Calculated properties

r²SCAN run on CmFe2AsN in Cmcm finished: occupation number n_6d per Cm atom = 1.8, band center ε_6d − EF of occupied Cm states = -3.41 eV, occupation number n_5f per Cm atom = 7.2, band center ε_5f − EF of occupied Cm states = -3.29 eV, electron occupation of the 3d subshell per iron atom = 6.6, DOS-weighted average of E − EF over occupied Fe 3d states = -3.00 eV
r²SCAN run on Ac2LaRb3O6 in C2/m finished: electron occupation of the 4p subshell per rubidium atom = 5.9, occupied Rb 4p band center relative to the valence band maximum = -10.26 eV, electron occupation of the 5d subshell per lanthanum atom = 1.2, occupied La 5d band center relative to the valence band maximum = -1.45 eV, electron occupation of the 4f subshell per lanthanum atom = 0.2, occupied La 4f band center relative to the valence band maximum = -0.68 eV
r²SCAN run on hafnium diarsenide in I4/mcm finished: electron occupation of the 5d subshell per hafnium atom = 3.0, DOS-weighted average of E − EF over occupied Hf 5d states = -3.18 eV, electron occupation of the 4s subshell per arsenic atom = 1.6, DOS-weighted average of E − EF over occupied As 4s states = -11.18 eV, electron occupation of the 4p subshell per arsenic atom = 3.6, DOS-weighted average of E − EF over occupied As 4p states = -3.33 eV
r²SCAN run on InZnIrNi in F-43m finished: electron occupation of the 3d subshell per nickel atom = 9.0, DOS-weighted average of E − EF over occupied Ni 3d states = -1.83 eV, electron occupation of the 5d subshell per iridium atom = 8.4, DOS-weighted average of E − EF over occupied Ir 5d states = -2.74 eV, electron occupation of the 3d subshell per zinc atom = 10, DOS-weighted average of E − EF over occupied Zn 3d states = -7.45 eV
r²SCAN run on Ni7InGe2 in I4/mmm finished: electron occupation of the 4s subshell per germanium atom = 1.5, DOS-weighted average of E − EF over occupied Ge 4s states = -9.88 eV, electron occupation of the 4p subshell per germanium atom = 3.2, DOS-weighted average of E − EF over occupied Ge 4p states = -4.27 eV
r²SCAN run on Ca2TlKF8 in Pmmm finished: electron occupation of the 2p subshell per fluorine atom = 5.7, occupied F 2p band center relative to the valence band maximum = -1.96 eV
r²SCAN run on Ru2ThB2 in Fddd finished: electron occupation of the 6d subshell per thorium atom = 2.4, DOS-weighted average of E − EF over occupied Th 6d states = -3.10 eV, electron occupation of the 5f subshell per thorium atom = 0.6, DOS-weighted average of E − EF over occupied Th 5f states = -2.07 eV, electron occupation of the 4d subshell per ruthenium atom = 7.2, DOS-weighted average of E − EF over occupied Ru 4d states = -3.07 eV
r2SCAN+rVV10 run on SnSbTe4 in C2/m finished: electron occupation of the 5s subshell per tin atom = 1.6, DOS-weighted average of E − EF over occupied Sn 5s states = -7.13 eV, electron occupation of the 5p subshell per tin atom = 2.3, electron occupation of the 5s subshell per antimony atom = 1.8, DOS-weighted average of E − EF over occupied Sb 5s states = -9.13 eV, electron occupation of the 5p subshell per antimony atom = 2.9
r2SCAN+rVV10 run on BiRb5O4F2 in Amm2 finished: electron occupation of the 2p subshell per oxygen atom = 5.1, occupied O 2p band center relative to the valence band maximum = -0.72 eV, electron occupation of the 2p subshell per fluorine atom = 5.8, occupied F 2p band center relative to the valence band maximum = -1.56 eV
r²SCAN run on IrLaBa2O6 in P42/m finished: electron occupation of the 5p subshell per barium atom = 5.9, occupied Ba 5p band center relative to the valence band maximum = -12.40 eV, electron occupation of the 5d subshell per lanthanum atom = 1.3, occupied La 5d band center relative to the valence band maximum = -3.62 eV, electron occupation of the 4f subshell per lanthanum atom = 0.3, occupied La 4f band center relative to the valence band maximum = -2.74 eV
r²SCAN run on AlInScY in F-43m finished: electron occupation of the 4d subshell per yttrium atom = 2.4, DOS-weighted average of E − EF over occupied Y 4d states = -2.29 eV, electron occupation of the 3d subshell per scandium atom = 1.8, DOS-weighted average of E − EF over occupied Sc 3d states = -1.58 eV, electron occupation of the 5s subshell per indium atom = 1.1, DOS-weighted average of E − EF over occupied In 5s states = -6.22 eV
r²SCAN run on GaPd4Y5 in P4/mmm finished: electron occupation of the 4p subshell per gallium atom = 2.3, DOS-weighted average of E − EF over occupied Ga 4p states = -1.95 eV